Q: What does HSE06 give for the (110) surface of platinum boride (Pt$_5$B$_2$) [#15] (9.0 Å thick film) (remark: doubtful: it includes the strain energy of another functional's geometry)?
A: The surface energy is 1.8 J/m².

Task: estimate the PBEsol result for the intermetallic Pt$_3$Cu$_4$(001) surface [#12] (12.2 Å thick film).
Answer: surface energy 2.2 J/m²

Q: What does TM give for the intermetallic SrMg$_2$AuGa(100) surface [#107] (8.9 Å thick film) (remark: doubtful: it includes the strain energy of another functional's geometry)?
A: The surface energy is 1.0 J/m².

Task: estimate the PBEsol result for the intermetallic CoPt$_8$(110) surface [#139] (11.7 Å thick film).
Answer: surface energy 2.1 J/m²

Q: What does HSE06 give for the intermetallic Pd$_5$Au$_4$Bi(110) surface [#123] (7.1 Å thick film) (remark: doubtful: it includes the strain energy of another functional's geometry)?
A: The surface energy is 0.9 J/m².

Task: estimate the r²SCAN+SOC result for the intermetallic InAu$_3$Sn$_3$(0001) surface [#148] (11.9 Å thick film) (remark: doubtful: it includes the strain energy of another functional's geometry).
Answer: surface energy 0.4 J/m²

Task: estimate the PBEsol result for the Ti$_2$Hf$_3$C$_2$N$_3$(010) surface [#44] (8.9 Å thick film).
Answer: surface energy 1.7 J/m²

Task: estimate the PBEsol result for the intermetallic SrMgPtGa$_2$(100) surface [#44] (6.5 Å thick film).
Answer: surface energy 1.0 J/m²